Calculated properties

With HSE06 + SOC, we obtain for holes in the valence band of ZnSb₂ in P2₁/c, #14 an absolute Seebeck coefficient S(T = 600 K) at doping level N = 1e+18 cm⁻³ of 522 μV/K, an absolute Seebeck coefficient S(T = 600 K) at doping level N = 1e+19 cm⁻³ of 325 μV/K, an absolute Seebeck coefficient S(T = 600 K) at doping level N = 1e+20 cm⁻³ of 140 μV/K and an absolute Seebeck coefficient S(T = 600 K) at doping level N = 1e+21 cm⁻³ of 32 μV/K. Calculations on electrons in Ag2MgSiSe4 in I-42m with HSE06 + SOC yield an absolute Seebeck coefficient S(T = 600 K) at doping level N = 1e+18 cm⁻³ of -366 μV/K, an absolute Seebeck coefficient S(T = 600 K) at doping level N = 1e+19 cm⁻³ of -180 μV/K and an absolute Seebeck coefficient S(T = 600 K) at doping level N = 1e+20 cm⁻³ of -56 μV/K.